Calculated properties

Hf3SnO8 in P-4m2, No. 115
functional: HSE06@PBE
calculated minimum direct band gap: 4.254 eV

GeSb2S4 in R3m, No. 160
functional: rev-vdW-DF2
calculated minimum direct band gap: 0.223 eV

ordered In0.75Al0.25As in P3m1, No. 156
functional: HSE03
calculated minimum direct band gap: 0.457 eV

ordered AlAs0.75P0.25 in P-43m, No. 215
functional: GW (G₀W₀@PBE)
calculated minimum direct band gap: 1.888 eV

NaCuSe in P4/nmm, No. 129, uniaxial strain ε = -2.4% along [110]
functional: RPBE
calculated minimum direct band gap: 0.171 eV

Sr2ZnS3 in Pnma, No. 62, (001) biaxial strain, ε_∥ = +2.4%, ε_⊥ = 0
functional: HSE06@PBE
calculated minimum direct band gap: 3.314 eV

TaVO5 in I4mm, No. 107, P = 4 GPa
functional: GGA-PBEsol
calculated minimum direct band gap: 0.149 eV

Ba2CaMoO6 in I4/m, No. 87
functional: GGA-PBEsol
calculated minimum direct band gap: 2.269 eV

MgZnBiI in P3m1
functional: r²SCANh
calculated minimum direct band gap: 0.359 eV

LaYAl2O6 in P4/mmm, +0.8% uniaxial strain along [001]
functional: PBE0@PBE
calculated minimum direct band gap: 5.680 eV

ordered Ta0.5Nb0.5N in Imm2, No. 44, under biaxial strain of +3% in the (001) plane
functional: GW (G₀W₀@PBE)
calculated minimum direct band gap: 0.737 eV

Cs2SnCdCl6 in P4/mmm, No. 123
functional: r²SCAN+D3(BJ)
calculated minimum direct band gap: 1.543 eV